When bis(cyclopentadienyl)dimethylhafnium adsorbed on a full inhibitor layer of trimethoxy(propyl)silane (bound by Si(nPr)(OMe)3 + H* → SiC5H13O2* + CH4O; 2.8 per nm²) on amorphous SiO2 with 4.1×10¹⁴ OH/cm² (slab cell with a surface area of 1.45 nm²) is calculated with rev-vdW-DF2//r²SCAN+rVV10 (remark: not checked against measurements; one patch of a glass that a learned potential made; the slab has a lower form), the adsorption energy for molecular (undissociated) adsorption, negative if favorable is -0.56 eV.